Calculated properties

SrAl2P2 (P63/mmc) | PET-OMAD-S+D3(BJ) (machine-learned potential) | formation energy from the elements: -0.72 eV/atom
Ag₂Pt₃Fe₄ (C2/m) | DFT-HSE06 | theoretical band gap E_g: 0.00 eV
CdBH₅ (C2/c), -1% equibiaxial strain in (001) | SOGGA | theoretical band gap E_g: 2.10 eV
HgPd₇ (Fm3̄m) | PBEsol+DMFT | largest lasting magnetic moment of any d shell in the paramagnetic regime: 0.100 μB | instantaneous d-shell moment (maximum over sites): 0.694 μB | QP mass enhancement: 1.203
HfLu₂SrO₆ (R3̄), constrained to the SrLa₂HfO₆ lattice | DFT-r2SCAN | directionally averaged hole effective mass (harmonic mean): 1.493 m_0 | Voigt–Reuss–Hill shear modulus: 57.96 GPa | E_Hill: 141.9 GPa | C11: 199.9 GPa | C12: 59.65 GPa
PtTa (Pmma) | DFT-HSE06 (remark: without LO-TO splitting) | highest phonon wavenumber at q = 0 (without LO–TO splitting): 177 cm⁻¹
CrFe5Al4 (P4/mmm) | PBEsol+DMFT | largest lasting magnetic moment of any d shell in the paramagnetic regime: 0.592 μB | instantaneous d-shell moment (maximum over sites): 2.006 μB | QP mass enhancement: 1.635
AlMg₂NaSe₄ (I4̄2m) | SG4 | elastic Debye temperature θ_D: 197.8 K
GaCuTeS (Cc), (001) in-plane biaxial strain of +2%, no out-of-plane cell relaxation | DFT-HSE06 (remark: doubtful: two programs disagree under PBEsol) | energy difference ΔE with respect to the unstrained lattice: 7.082 meV per atom
CaAs (Fm3̄m) | MS-PBEl | density of states within about 0.2 eV of the Fermi energy: 1.666 states/eV per atom | average band velocity magnitude at E_F: 2.689 10⁵ m/s | energy relative to the P6̄2m phase: 402.2 meV per atom
CrVO4-type VInO₄ | PBEsol+DMFT | largest lasting magnetic moment of any d shell in the paramagnetic regime: 0.028 μB | instantaneous d-shell moment (maximum over sites): 1.476 μB
Mn₂MgGeO₆ (R3) | DFT-r2SCAN | maximum site-projected spin moment: 4.397 μB
COTe (R3m) | SevenNet-l3i5+D3(BJ) (machine-learned potential) | C11: 11.93 GPa | C12: 7.31 GPa | C13: 18.73 GPa | C33: 154.9 GPa | C44: -0.64 GPa
Ca4CuO5 (I4/m) | MACE-MPA-0 (machine-learned potential) | formation energy from the elements: -2.53 eV/atom
PdCo₃Mn (Imm2) | DFT-r2SCAN | total magnetic moment per atom: 1.78 μ_B/atom
Ca₄PSe₂Cl (I4/mmm) | MACE-MPA-0 (machine-learned potential) | Voigt–Reuss–Hill shear modulus: 28.34 GPa | E_Hill: 69.91 GPa | C11: 101.5 GPa | C12: 22.79 GPa | C13: 18.89 GPa | C33: 74.01 GPa